DFT results

Q: What does PBEsol+D3(BJ) give for the (110) facet of BaAg2Sb2 in P4/nmm, no. 129 (9.5 Å thick film) (remark: doubtful: it includes the strain energy of another functional's geometry)?
A: The surface energy γ is 1.06 J/m2.

Q: What does DFT-r2SCAN give for the (100) facet of Pb3Sn2Se2Te3 in C2/m, no. 12 (19.1 Å thick film)?
A: The surface energy γ is 0.36 J/m2.

Task: estimate the PET-OMat-S (machine-learned potential) result for the (11-20) facet of MgScCu2Ga2 in P-3m1, no. 164 (4.2 Å thick film).
Answer: surface energy γ 1.18 J/m2

Q: What does DFT-HSE06 give for the (100) facet of Ca2Cu2Ga in Immm, no. 71 (6.3 Å thick film) (remark: doubtful: it includes the strain energy of another functional's geometry)?
A: The surface energy γ is 0.85 J/m2.

Q: What does PBEsol+SOC give for the (100) facet of PuOs2Si2 in I4/mmm, no. 139 (4.1 Å thick film)?
A: The surface energy γ is 2.43 J/m2.

Task: estimate the PBEsol+D3(BJ) result for the (11-20) facet of InAl4P4As in R3m, no. 160 (4.0 Å thick film) (remark: doubtful: it includes the strain energy of another functional's geometry).
Answer: surface energy γ 0.98 J/m2

Task: estimate the optPBE-vdW result for the (100) facet of CeCoGe3 in I4mm, no. 107 (4.3 Å thick film) (remark: doubtful: it includes the strain energy of another functional's geometry).
Answer: surface energy γ 1.04 J/m2

Task: estimate the DFT (LDA) result for the (100) facet of Sc4Bi2O in I4/mmm, no. 139 (4.3 Å thick film) (remark: doubtful: it includes the strain energy of another functional's geometry).
Answer: surface energy γ 1.21 J/m2

Task: estimate the PET-MAD-S 1.6 (machine-learned potential) result for the (001) surface of SrCa2Ir in Cmcm (4.6 Å film).
Answer: surface energy γ 0.55 J/m2

Q: What does DFT-HSE06 give for the (010) facet of Ta2Ni2GeSi in Pmc21, no. 26 (21.2 Å thick film) (remark: doubtful: it includes the strain energy of another functional's geometry)?
A: The surface energy γ is 2.74 J/m2.

Task: estimate the DFT-r2SCAN result for the (110) surface of Cs2KIrH6 in Fm-3m (6.2 Å film).
Answer: surface energy γ 0.33 J/m2

Task: estimate the DFT-PBEsol result for the (110) facet of laurite (RuS2) (3.9 Å thick film).
Answer: surface energy γ 1.95 J/m2

Q: What does optB88-vdW give for the (110) facet of MgVRu2 in P4/mmm, no. 123 (6.3 Å thick film) (remark: doubtful: it includes the strain energy of another functional's geometry)?
A: The surface energy γ is 2.43 J/m2.

Q: What does r²SCAN+rVV10 give for the (110) facet of RhNi3Al4 in P4/mmm, no. 123 (6.1 Å thick film)?
A: The surface energy γ is 2.04 J/m2.

Q: What does MACE-MPA-0 (machine-learned potential) give for the (100) facet of NdRh2Ge2 in I4/mmm, no. 139 (6.2 Å thick film)?
A: The surface energy γ is 1.34 J/m2.

Q: What does DFT-HSE06 give for the (110) surface of Ti2W in I4/mmm (11.3 Å film) (remark: doubtful: it includes the strain energy of another functional's geometry)?
A: The surface energy γ is 2.30 J/m2.

Task: estimate the DFT-PBEsol result for the (101) facet of ThCr2Si2-type SrRh2As2 (19.1 Å thick film).
Answer: surface energy γ 0.98 J/m2

Task: estimate the DFT (LDA) result for the (11-20) facet of NiAuSnSb in P3m1, no. 156 (4.1 Å thick film) (remark: doubtful: it includes the strain energy of another functional's geometry).
Answer: surface energy γ 1.03 J/m2

Task: estimate the DFT-r2SCAN result for the (110) facet of PdNi3B2 in Fmm2, no. 42 (7.5 Å thick film) (remark: doubtful: the cells may differ in a second way, such as a distortion that only some of them made, so their differences needn't come from the stated change).
Answer: surface energy γ 1.95 J/m2

Q: What does MEAM (force field) give for the (0001) surface of TiCo3 in R-3m (18.4 Å film)?
A: The surface energy γ is 2.45 J/m2.

Task: estimate the PET-OMAD-S (machine-learned potential) result for the (11-20) facet of YScCTe in P63mc, no. 186 (9.2 Å thick film).
Answer: surface energy γ 1.17 J/m2

Q: What does MS2 give for the (11-20) facet of ordered MgSe0.5Te0.5 in R-3m, no. 166 (10.0 Å thick film) (remark: doubtful: it includes the strain energy of another functional's geometry)?
A: The surface energy γ is 0.66 J/m2.

Q: What does PET-OMAD-S (machine-learned potential) give for the (100) surface of Cd4ZnTe5 in I-4 (15.2 Å film)?
A: The surface energy γ is 0.50 J/m2.

Task: estimate the PET-OMat-S (machine-learned potential) result for the (11-20) surface of SrLaTeSe in R3m (4.4 Å film).
Answer: surface energy γ 0.58 J/m2